## α-Co, Pt at a substitutional site (Pt_Co)
RPBE results
remark: this method missed its lab check
lowest principal elastic dipole moment (positive sign: defect expands the lattice): 6.6 eV
intermediate eigenvalue of the elastic dipole tensor (positive for lattice expansion): 7.7 eV
elastic dipole tensor, max. principal value (> 0 for expansion): 7.7 eV

## 4H-SiC (P63mc), F on C's site next to a vacancy of C, in its lowest form at each charge
DD-r2SCAN results
remark: not checked against measurements
lowest principal value of the force dipole tensor at defect charge q = 0 (positive when it dilates the crystal): -14.5 eV
median of the three elastic dipole tensor eigenvalues for the defect with charge 0 (positive when the crystal tends to expand): 13.1 eV
elastic dipole tensor, max. principal value (q = 0, > 0 for expansion): 19.8 eV

## zinc-blende SiGe (No. 216), substitutional P impurity at the Si site next to a F interstitial defect (P_Si–F_i), ordered alloy, ground-state structure in each charge state
DFT-HSE06 results
remark: not checked against measurements
lowest principal value of the force dipole tensor at defect charge q = 0 (positive when it dilates the crystal): 0.5 eV
median of the three elastic dipole tensor eigenvalues for the defect with charge 0 (positive when the crystal tends to expand): 2.9 eV
elastic dipole tensor, max. principal value (q = 0, > 0 for expansion): 3.6 eV

## C (No. 227), N at a substitutional site next to a H interstitial defect (N_C–H_i), most stable geometry for each charge state
DD-r2SCAN results
lowest principal value of the force dipole tensor at defect charge q = 0 (positive when it dilates the crystal): -0.7 eV
median of the three elastic dipole tensor eigenvalues for the defect with charge 0 (positive when the crystal tends to expand): -0.7 eV
elastic dipole tensor, max. principal value (q = 0, > 0 for expansion): 41.9 eV

## beta-Si3N4 (No. 176), substitutional S impurity at the N site (S_N), most stable geometry for each charge state
DFT-r2SCAN results
remark: not checked against measurements
lowest of the three principal elastic dipole components, charge +1, Fermi level pinned to the VBM (positive = lattice dilation): 10.0 eV
middle eigenvalue of the elastic dipole tensor, charge state +1, E_F at the valence band maximum (positive for lattice expansion): 22.3 eV
largest principal value of the elastic dipole tensor in charge state +1 with the Fermi level at the VBM (positive for lattice expansion): 22.3 eV

## InGaZnO4 (P2/m), Re on Ga's site, with its cations ordered, in its lowest form at each charge
DFT-r2SCAN results
remark: the supercell may bias an open shell's anisotropy; not checked against measurements
lowest of the three principal elastic dipole components, charge +2, Fermi level pinned to the VBM (positive = lattice dilation): 6.4 eV
middle eigenvalue of the elastic dipole tensor, charge state +2, E_F at the valence band maximum (positive for lattice expansion): 9.2 eV
largest principal value of the elastic dipole tensor in charge state +2 with the Fermi level at the VBM (positive for lattice expansion): 17.9 eV

## Si-I, N at a substitutional site next to Sn at a substitutional site (N_Si–Sn_Si), most stable geometry for each charge state
DFT-r2SCAN results
lowest of the three principal elastic dipole components, charge +1, Fermi level pinned to the VBM (positive = lattice dilation): -8.6 eV
middle eigenvalue of the elastic dipole tensor, charge state +1, E_F at the valence band maximum (positive for lattice expansion): -8.6 eV
largest principal value of the elastic dipole tensor in charge state +1 with the Fermi level at the VBM (positive for lattice expansion): -6.2 eV

## tetragonal GeO2, substitutional As impurity at the Ge site next to a substitutional F impurity at the O site (As_Ge–F_O), most stable geometry for each charge state
DFT-HSE06 results
remark: the pair may not be bound; not checked against measurements
lowest of the three principal elastic dipole components, charge +2, Fermi level pinned to the VBM (positive = lattice dilation): 1.0 eV
middle eigenvalue of the elastic dipole tensor, charge state +2, E_F at the valence band maximum (positive for lattice expansion): 1.3 eV
largest principal value of the elastic dipole tensor in charge state +2 with the Fermi level at the VBM (positive for lattice expansion): 8.3 eV

## ferroelectric orthorhombic HfO2, substitutional F impurity at the O site next to a substitutional F impurity at the O site (F_O–F_O), most stable geometry for each charge state
DFT-HSE06 results
remark: not checked against measurements
lowest principal value of the force dipole tensor at defect charge q = 0 (positive when it dilates the crystal): -0.8 eV
median of the three elastic dipole tensor eigenvalues for the defect with charge 0 (positive when the crystal tends to expand): 3.0 eV
elastic dipole tensor, max. principal value (q = 0, > 0 for expansion): 7.1 eV

## wurtzite ZnO, substitutional N impurity at the O site (N_O), most stable geometry for each charge state
DFT-r2SCAN results
remark: not checked against measurements
lowest of the three principal elastic dipole components, charge -1, Fermi level pinned to the VBM (positive = lattice dilation): -0.2 eV
middle eigenvalue of the elastic dipole tensor, charge state -1, E_F at the valence band maximum (positive for lattice expansion): -0.2 eV
largest principal value of the elastic dipole tensor in charge state -1 with the Fermi level at the VBM (positive for lattice expansion): 0.7 eV

## beta-Ga2O3 (C2/m), Co on Ga's site, in its lowest form at each charge
DFT-HSE06 results
remark: the supercell may bias an open shell's anisotropy; not checked against measurements
lowest of the three principal elastic dipole components, charge -1, Fermi level pinned to the VBM (positive = lattice dilation): 3.9 eV
middle eigenvalue of the elastic dipole tensor, charge state -1, E_F at the valence band maximum (positive for lattice expansion): 4.3 eV
largest principal value of the elastic dipole tensor in charge state -1 with the Fermi level at the VBM (positive for lattice expansion): 5.3 eV

## monoclinic ZrO2 (P21/c), Al on Zr's site next to a vacancy of O, in its lowest form at each charge
DFT-r2SCAN results
remark: the supercell may bias an open shell's anisotropy; not checked against measurements
lowest principal value of the force dipole tensor at defect charge q = 0 (positive when it dilates the crystal): -10.5 eV
median of the three elastic dipole tensor eigenvalues for the defect with charge 0 (positive when the crystal tends to expand): -4.6 eV
elastic dipole tensor, max. principal value (q = 0, > 0 for expansion): 1.2 eV

## HfZrO4 (No. 7), substitutional Mg impurity at the Hf site next to a substitutional N impurity at the O site (Mg_Hf–N_O), ordered alloy, ground-state structure in each charge state
DD-r2SCAN results
remark: not checked against measurements
lowest of the three principal elastic dipole components, charge +3, Fermi level pinned to the VBM (positive = lattice dilation): 3.5 eV
middle eigenvalue of the elastic dipole tensor, charge state +3, E_F at the valence band maximum (positive for lattice expansion): 6.8 eV
largest principal value of the elastic dipole tensor in charge state +3 with the Fermi level at the VBM (positive for lattice expansion): 17.5 eV

## 2H-AlN, H interstitial defect next to a H interstitial defect (H_i–H_i), most stable geometry for each charge state
DFT-r2SCAN results
remark: the pair may not be bound; not checked against measurements
lowest of the three principal elastic dipole components, charge -2, Fermi level pinned to the VBM (positive = lattice dilation): 3.5 eV
middle eigenvalue of the elastic dipole tensor, charge state -2, E_F at the valence band maximum (positive for lattice expansion): 14.9 eV
largest principal value of the elastic dipole tensor in charge state -2 with the Fermi level at the VBM (positive for lattice expansion): 14.9 eV

## alpha-MoSi2 (No. 139), substitutional Sn impurity at the Si site (Sn_Si)
DFT-r2SCAN results
remark: not checked against measurements
lowest principal elastic dipole moment (positive sign: defect expands the lattice): 11.7 eV
intermediate eigenvalue of the elastic dipole tensor (positive for lattice expansion): 11.7 eV
elastic dipole tensor, max. principal value (> 0 for expansion): 15.5 eV

## theta-Al2O3 (No. 12), substitutional Si impurity at the Al site next to a H interstitial defect (Si_Al–H_i), most stable geometry for each charge state
DFT-r2SCAN results
remark: the pair may not be bound; not checked against measurements
lowest of the three principal elastic dipole components, charge +2, Fermi level pinned to the VBM (positive = lattice dilation): -4.1 eV
middle eigenvalue of the elastic dipole tensor, charge state +2, E_F at the valence band maximum (positive for lattice expansion): 2.2 eV
largest principal value of the elastic dipole tensor in charge state +2 with the Fermi level at the VBM (positive for lattice expansion): 5.8 eV

## hexagonal La2O3 (P-3m1), interstitial H next to interstitial O, in its lowest form at each charge
DFT-r2SCAN results
remark: not checked against measurements
lowest of the three principal elastic dipole components, charge +1, Fermi level pinned to the VBM (positive = lattice dilation): 9.1 eV
middle eigenvalue of the elastic dipole tensor, charge state +1, E_F at the valence band maximum (positive for lattice expansion): 16.1 eV
largest principal value of the elastic dipole tensor in charge state +1 with the Fermi level at the VBM (positive for lattice expansion): 20.9 eV

## MgO (No. 225), substitutional N impurity at the O site next to an O-site vacancy (N_O–V_O), most stable geometry for each charge state
DFT-HSE06 results
remark: not checked against measurements
lowest of the three principal elastic dipole components, charge -1, Fermi level pinned to the VBM (positive = lattice dilation): 6.8 eV
middle eigenvalue of the elastic dipole tensor, charge state -1, E_F at the valence band maximum (positive for lattice expansion): 7.4 eV
largest principal value of the elastic dipole tensor in charge state -1 with the Fermi level at the VBM (positive for lattice expansion): 7.7 eV

## wurtzite GaN (P63mc), Y on Ga's site, in its lowest form at each charge
DD-r2SCAN results
remark: not checked against measurements
lowest principal value of the force dipole tensor at defect charge q = 0 (positive when it dilates the crystal): 11.8 eV
median of the three elastic dipole tensor eigenvalues for the defect with charge 0 (positive when the crystal tends to expand): 16.2 eV
elastic dipole tensor, max. principal value (q = 0, > 0 for expansion): 16.2 eV

## diamond-cubic Ge, P at a substitutional site next to P at a substitutional site (P_Ge–P_Ge), most stable geometry for each charge state
DD-r2SCAN results
remark: the pair may not be bound
lowest of the three principal elastic dipole components, charge +2, Fermi level pinned to the VBM (positive = lattice dilation): -2.2 eV
middle eigenvalue of the elastic dipole tensor, charge state +2, E_F at the valence band maximum (positive for lattice expansion): -1.9 eV
largest principal value of the elastic dipole tensor in charge state +2 with the Fermi level at the VBM (positive for lattice expansion): -1.9 eV

## rhombohedral LaAlO3 (R-3c), interstitial F, in the lowest form on its migration path
DFT-HSE06 results
remark: rough, as the host's stress is far from linear; a rival form or path lies close; depends on the cell's size; not checked against measurements
lowest of the three principal elastic dipole components, charge -1, Fermi level pinned to the VBM (positive = lattice dilation): 4.7 eV
middle eigenvalue of the elastic dipole tensor, charge state -1, E_F at the valence band maximum (positive for lattice expansion): 7.1 eV
largest principal value of the elastic dipole tensor in charge state -1 with the Fermi level at the VBM (positive for lattice expansion): 41.7 eV

## sinoite (Si2N2O), substitutional Cu impurity at the Si site (Cu_Si), most stable geometry for each charge state
DFT-r2SCAN results
remark: the supercell may bias an open shell's anisotropy; not checked against measurements
lowest of the three principal elastic dipole components, charge -1, Fermi level pinned to the VBM (positive = lattice dilation): 3.9 eV
middle eigenvalue of the elastic dipole tensor, charge state -1, E_F at the valence band maximum (positive for lattice expansion): 6.6 eV
largest principal value of the elastic dipole tensor in charge state -1 with the Fermi level at the VBM (positive for lattice expansion): 12.5 eV

## cubic In2O3, substitutional Cr impurity at the In site (Cr_In), most stable geometry for each charge state
DFT-r2SCAN results
remark: the supercell may bias an open shell's anisotropy; not checked against measurements
lowest principal value of the force dipole tensor at defect charge q = 0 (positive when it dilates the crystal): -9.2 eV
median of the three elastic dipole tensor eigenvalues for the defect with charge 0 (positive when the crystal tends to expand): -9.2 eV
elastic dipole tensor, max. principal value (q = 0, > 0 for expansion): -8.3 eV

## anatase TiO2, Zr interstitial defect (Zr_i), in the energetically most favorable arrangement on its migration route
DFT-PBEsol results
remark: not checked against measurements
lowest of the three principal elastic dipole components, charge +4, Fermi level pinned to the VBM (positive = lattice dilation): 25.8 eV
middle eigenvalue of the elastic dipole tensor, charge state +4, E_F at the valence band maximum (positive for lattice expansion): 35.9 eV
largest principal value of the elastic dipole tensor in charge state +4 with the Fermi level at the VBM (positive for lattice expansion): 37.6 eV